DFT results

crystal	case	theory	remark	result
isolated slab with 6 metal-atom layers built from bulk ferroelectric Pca21 Hf₀.₅Zr₀.₅O₂ in the (100) orientation	polar axis c, Hf and Zr in alternate planes, 1×2 cell, bare, doped with 1 La for Hf and 1 interstitial H per 51 Å² cell, dopants in the second cation layer at the face with the lower vacuum level before doping	LDA on r2SCAN+rVV10 geometries	not checked against measurements; includes a move of the H to the surface	solution energy relative to hexagonal La₂O₃, H₂O and monoclinic HfO₂ -0.697 eV per La; change with doping in E_vac(high) − E_vac(low), with high and low denoting the faces as ranked before doping 0.71 eV
a 5-atom Cu cluster on TiN(111), with a full layer of O in the places of the next N, and H on one O in three	unreacted with the surface	RPBE	the same calculation in r2SCAN+rVV10 missed its lab check; an idealized termination; the flat form isn't level	energy of the heaped or upright form less the flat-lying form -0.65 eV